Computed values

Crystal; Case; Theory; Remark; Result
a Si vacancy near the interface of Al2O3 on 4H-SiC(0001); 1.4 Å into the 4H-SiC from interface 2, the C face, (000-1), of 4H-SiC against Al2O3, at a site bonded to 4 C, Fermi level at the VBM of 4H-SiC, against Si; HISS; "one site in one model; the defect moves or rebonds away from this site; not checked against measurements"; "formation energy (charge +1) 1.29 eV; formation energy (charge 0) 4.38 eV"
the gas-phase reaction W(PF3)5 → W(PF3)4 + PF3; -; ωB97M-V//PBE0-D3(BJ); this method missed its lab check; Gibbs energy of reaction at 700 K and 1 bar 62 kJ/mol